Calculated properties

According to PBEsol on r²SCAN geometries, V interstitial in a-W2C (initially placed in the largest voids and relaxed, averaged over sites) (remark: not checked against measurements; a learned potential made the glass; the glass settled further at some sites) has a solution energy with bulk vanadium as the reference state of -0.55 eV.
According to DFT-PBEsol, randomly distributed Hf_Al substitutional defects in CuAl2 (space group I4/mcm) (concentration 18% on the aluminum sublattice, 11.9 per 100 sites overall) has a density of states at the Fermi level of 0.41 states/(eV atom).
At the binary-encounter-Bethe (BEB) theory on G0W0 levels//ωB97X-D3(BJ) level, gaseous SiCl4(PMe3) (name: tetrachloro(trimethylphosphine)silicon) (remark: not checked against measurements) shows a total electron ionization cross section at 10 eV of 0.0436 Å², a total electron ionization cross section at 12 eV of 0.939 Å², a total electron ionization cross section at 15 eV of 4.48 Å², a total electron ionization cross section at 20 eV of 11.7 Å², a total electron ionization cross section at 30 eV of 21.7 Å² and a total electron ionization cross section at 50 eV of 29.1 Å².
According to r²SCAN-D4//rev-vdW-DF2, the sublimation 1/2 In2(C4H11OSi)2(CH2SiMe3)4(s) → InC12H33OSi3(g) (C4H11OSi has SMILES C[Si](C)(C)C[O-], CH2SiMe3 has SMILES C[Si](C)(C)[CH2-]) (molecular crystal, SG P-1, 2 f.u./primitive cell, hypothetical packing modeled on the Ga analog) (remark: the same calculation in rev-vdW-DF2 missed its lab check on differences between like compounds) has a ΔE_sub (static, no vibrations) of 181.8 kJ/mol and a ΔH_sub(298 K) of 176.9 kJ/mol.
According to DFT-r2SCAN, a Zn atom (bonded to 4 O; 3.69 Å from the defect) at an O vacancy with one H 2.9 Å away (charge -1; as H on metal; the missing O was bonded to 4 Zn; the metals nearest to the vacant site are Zn at 1.1 Å, Zn at 1.6 Å, Zn at 2.2 Å, Zn at 3.2 Å and Zn at 3.3 Å) in In-Ga-Zn oxide (amorphous, 1:1:4 metal atomic ratio) (remark: such values missed their lab check; a learned potential made the glass; metals trap two of the electrons, and in HSE06 such forms are almost never as stable as charge +1; includes a lasting rearrangement of the glass) has a ⁶⁷Zn NMR quadrupolar coupling parameter C_Q of -22.9 MHz and a ηQ of 0.31.
According to ωB97M(2) with measured sublimation enthalpies and rev-vdW-DF2's formation energy of the solid, the reaction Ti(CH3CH(CH3)O)4(g) + 3 [Al(CH3)2Cl]2(g) → Al3Ti(s) + 3 Al(CH3)Cl2(g) + 4 CH3CHCH2(g) + 5/3 CH3CCH(g) + 4 CO(g) + 73/6 H2(g) (remark: the same calculation in ωB97M-V missed its lab check) has a reaction enthalpy at 298 K of 20.17 eV.
According to DD-PBE0 on HSE06 geometries, a Hf–vacancy defect pair (HfAl–VAl) in corundum (Al2O3) (charge +1, spin 3/2, about C1 symmetry, nucleus: Hf with 6 O at 1.92 to 2.25 Å, part of the defect, 4.34 Å from the atom with the most spin) (remark: the ground state is unsure; the isotropic part lacks core polarization) has a Hf-177 isotropic HFCC of -0.44 MHz and a dipolar ¹⁷⁷Hf hyperfine coupling constant T (A∥ = a_iso + 2T) of 0.04 MHz.
According to LAK on r²SCAN geometries, a Zn atom (bonded to 4 O at 1.90 to 2.10 Å) in In-Ga-Zn oxide (amorphous, 1:1:2 metal atomic ratio) (defect-free, melt-quenched sample 7) (remark: such values missed their lab check; a learned potential made the glass) has a ⁶⁷Zn NMR quadrupolar coupling parameter C_Q of -20.9 MHz.
At the ωB97X-D3(BJ) level, the product complex for the gas-phase ligand-exchange reaction VCl4 + AlH(CH3)2 → VHCl3 + Al(CH3)2Cl (doublet state) shows a V–Cl separation for the bond that undergoes scission in the reaction of 2.37 Å, a bond order (Mayer) of the V–Cl bond broken on going from reactants to products of 0.67, an Al–H separation for the bond that undergoes scission in the reaction of 4.16 Å, a bond order (Mayer) of the Al–H bond broken on going from reactants to products of 0.00, a separation of the vanadium and hydrogen atoms between which the reaction forms a bond of 1.58 Å and a Mayer bond index of the V-H bond that the reaction creates of 0.93.
According to DFT-HSE06, a N–O defect pair (NP–OP) in zinc blende InP (charge 0, spin 1/2, about Cs symmetry, nucleus: O with 3 In at 2.19 to 2.20 Å, part of the defect, 3.15 Å from the atom with the most spin) has a PAW-sphere p spin population of the atom of 0.022 electrons.
At the harmonic transition-state theory on rev-vdW-DF2 level, H2O2* dissociation to OOH* and H* on Rh(111) with 1.9 preadsorbed methylcyclopentadienyl groups per nm² (1.57 nm² of surface per periodic cell) (remark: this method missed its lab check on clean surfaces' barriers; any barrier to entering the layer is left out) shows a log10 of the reactive sticking probability at 300 °C, assuming no blocking by the layer of -0.2.
At the rev-vdW-DF2//r²SCAN+rVV10 level, the ligand transfer F* + SiCl2(CH3)2 → Cl* + SiFCl(CH3)2, which hands Cl to the added Zn atom (originally bonded to 5 F) on (110) surface of ZnF2 with one extra ZnF2 unit (simulation cell with a 1.65 nm² cross-section parallel to the surface) (remark: r2SCAN+rVV10 missed its lab check on barriers; the product has a lower form) shows an overall activation energy with desorption included, taken as the largest climb from any state to a later one of 1.01 eV.
At the PBEsol + Kubo-Greenwood level, randomly placed Cu atoms on Al sites in Cu2Al3 (space group P-3m1) (6.0 per 100 lattice sites, or 10% of the Al sites, atoms at rest, averaged over directions) shows a ρ0 of 12.5 μΩ-cm and a ρ_res/c (c = defect concentration) of 2.1 μΩ cm per % of sites.
At the DFT-r2SCAN level, an O atom (bonded to 3 Ga; 2.72 Å from the defect) at an O vacancy holding one H (charge +1; as H on metal; the missing O was bonded to 3 Ga; nearest metals Ga at 1.7 Å, Ga at 2.7 Å, Ga at 2.8 Å, Ga at 3.1 Å and Ga at 3.4 Å) in a-GaZnO (Ga:Zn = 5:1) (remark: such values missed their lab check; a learned potential made the glass) shows an electric quadrupole coupling constant C_Q of the O-17 nucleus of 5.15 MHz and a ηQ of 0.38.
At the r²SCAN+rVV10 level, the reaction Ti-O + NH3 → Ti-NH2 + H-O of one molecule with one Ti-O bond in amorphous TiSi2O6 network (transition state for one 1.82 Å Ti–O bond chosen for a low TS energy, attacked Ti bonded to 4 O, leaving O bonded to 2 Ti with a bond angle of 131°) (remark: a learned potential made the glass; other bonds change too; a higher saddle may lie on the way) shows an imaginary frequency ν‡ with the rest of the glass network frozen of 385 cm⁻¹, a Ti–O distance for the scissile bond (attacked to departing atom) of 3.63 Å, a d(Ti–N) between the attacked atom and the N from the molecule of 1.97 Å, a d(N_molecule–H_transferred) of 1.34 Å and an O(leaving)–H(transferred) distance of 1.16 Å.
According to harmonic transition-state theory on RPBE//rev-vdW-DF2, the surface reaction SiCl3I_ads → SiCl3_ads + I_ads on CoSi2(110), Co/Si termination has a log10 of the site-normalized backward rate constant in s⁻¹ at unit coverages, 300 °C of -0.6 and a log10 of the fraction of gas-phase collisions with the surface that lead to reaction at 300 °C of -11.2.
According to r²SCAN-D4/SMD//B3LYP-D4, the acid-assisted hydrolytic rupture of the Si–Br bond in Si(SiH3)3–Br (a cluster mimicking halogen-etched silicon) by the H3O⁺ ion in aqueous media (microsolvated by 4 extra waters, 1 mol/L etchant, associative route) (remark: this method missed its lab check; probably too high, as the hydronium must stay beside the bond) has a complexation free energy at 25 °C (reactant complex minus separated reactants) of 34.7 kJ/mol, a ΔGIM relative to the sum of the isolated reactants (adduct intermediate, T = 25 °C) of 43.2 kJ/mol and a free energy of the product complex with respect to the isolated reactants at 25 °C of 38.7 kJ/mol.
According to optB88-vdW//rev-vdW-DF2, NH2 adsorbed on Si-terminated TaSi2(10-12) precovered with 7.9 N per nm² (1.53 nm² of surface per periodic cell) (remark: the same calculation in rev-vdW-DF2 missed its lab check on clean surfaces; the surface itself rearranges; the search may have missed a lower arrangement of the layer; may include a further rebuilding of the surface) has an energy of formation from NH3(g) and H2(g) of -1.34 eV and an E_ads − E_ads(clean surface), positive if weaker of -0.11 eV.
At the rev-vdW-DF2 level, the band of the torsion of OH bonded to Si (mixed with the bend of OH bonded to Al; one mode per cell) at the reacting site before the step Al-O-H* + Hf(NMe2)4 → Al-O-Hf(NMe2)3* + HNMe2 (earlier: AlMe3 monomer binds at O-H and loses Me as CH4, then H2O replaces the grafted group's Me with OH, releasing CH4 (twice)) on α-cristobalite SiO2(101) with 4.9 single silanols per nm² (1.6 nm² cell) (remark: not checked against measurements) shows an IR intensity per cell from the dynamic dipole normal to the surface of 2.0 km/mol.
According to HISS, an O vacancy with added H near the interface of monoclinic HfO2(001) on amorphous SiO2 (0.6 Å into the amorphous SiO2 from interface 1) (remark: one site in one model; the passivant doesn't stay bonded at the defect; a nearby site is lower; a lower state of another sort isn't counted; includes a wider rearrangement of the stack; not checked against measurements) has a binding energy (positive if bound) relative to a free H atom (Fermi level at the VBM of monoclinic HfO2) of 5.20 eV and a binding energy (positive if bound) relative to a free H atom (Fermi level at mid-gap of monoclinic HfO2) of 1.94 eV.
According to rev-vdW-DF2//r²SCAN+rVV10, the reaction NH2* → NH* + H* (ligand's decomposition on a metal; following NH3 → NH2* + H) on bare W(110) (1.13 nm² cell) (remark: not checked against measurements) has a reaction energy (ΔE_rxn) of -0.91 eV and a reaction energy to the product, at the best site found of -0.95 eV.
According to PBEsol ΔSCF on r²SCAN+rVV10 geometries, an O atom (bonded to H and C, and to Ti of the surface; donating an H bond to F) of intact adsorbed MeOH on fluorinated (110) surface of rutile TiO2 with 5.2 terminal and 5.2 bridging F atoms per nm² (areal coverage of 0.87 per square nanometer) (remark: its lab check passed, but had no case like this; one of several forms of this termination; the surface is metastable, as it has a lower form) has an O 1s binding energy (referenced to the vacuum level of the adsorbate-free surface, calibrated to one measured line) of 539.60 eV and an O 1s CLS relative to the substrate component of 2.55 eV.
According to HSE06 on r²SCAN geometries, an O atom (bonded to 1 In and 2 Ga; 2.34 Å from the defect) at an O vacancy holding one H (charge -1; as H on metal; the missing O was bonded to 2 In and 2 Ga; nearest metals In at 1.6 Å, In at 2.1 Å, Ga at 2.2 Å, Ga at 2.3 Å and Zn at 3.4 Å) in In-Ga-Zn oxide (amorphous, 2:3:1 metal atomic ratio) (remark: such values missed their lab check; a learned potential made the glass; metals trap two of the electrons, and in HSE06 such forms are almost never as stable as charge +1) has an electric quadrupole coupling constant C_Q of the O-17 nucleus of 5.07 MHz.
At the r²SCAN on HSE06 geometries level, a Cl–N defect pair (ClO–NO) in monoclinic ZrO2 (space group P21/c) (charge +3, spin 1/2, on the O site with 3 Zr at a mean 2.09 Å and the O site with 3 Zr at a mean 2.09 Å, about C1 symmetry, nucleus: O with 1 N at 1.37 Å and 3 Zr at 2.26 to 2.29 Å, 1.37 Å from the atom with the most spin) shows an eQV_zz/h at the ¹⁷O nucleus of -11.1 MHz and an integrated spin magnetization in the atom's Voronoi volume of 0.134 electrons.